Computed values

## hydroxyl-covered monoclinic HfO2(-111) with OH densities of 2.3 nm⁻² (terminal) and 2.3 nm⁻² (bridging), surface Hf atom (bonded to 6 O, and to O of the adsorbate; 1.9 Å below the adsorbate-free surface's top heavy atom; one of 2 alike) beside intact adsorbed tricarbonyl(2,3-dimethylbutadiene)ruthenium, adsorbed at a surface density of 0.76 × 10¹⁴ per cm²
PBEsol ΔSCF on r2SCAN+rVV10 geometries results
remark: its lab check passed, but had no case like this; its calibration, in a metal, may not carry over; less sure for a transition metal in a compound
core-level Hf 4f7/2 binding energy (from the vacuum level of the adsorbate-free surface, calibrated to one measured line): 21.12 eV